Within r²SCAN+rVV10, the reaction O-H* + HfCl4 → O-HfCl3* + HCl at a full inhibitor layer of dichlorodimethylsilane (bound by SiMe2Cl2 + H* → SiC2H6Cl* + HCl; 2.8 per nm²), less one molecule per cell, on OH-terminated amorphous SiO2 (4.1 OH nm⁻²) (lateral cell area: 1.45 nm²) (remark: one patch of a glass that a learned potential made; the slab has a lower form) is found to have an interatomic distance between the reacting hydrogen and chlorine atoms at the transition state of 1.38 Å, an interatomic distance between the reacting hafnium and oxygen atoms at the transition state of 2.05 Å, an interatomic distance between the reacting oxygen and hydrogen atoms at the transition state of 1.50 Å and an interatomic distance between the reacting hafnium and chlorine atoms at the transition state of 2.83 Å.